DFT results

Compound, System, Theory, Remark, Nuclear quadrupole interaction constant C_Q(¹¹⁵In) [MHz]
amorphous oxide with a metal composition of In:Ga:Zn = 5:1:6, "In atom (bonded to 4 O at 2.05 to 2.10 Å), defect-free, quenched sample 2", HSE06 on r²SCAN geometries, "such values missed their lab check, which had only other elements; a learned potential made the glass", 165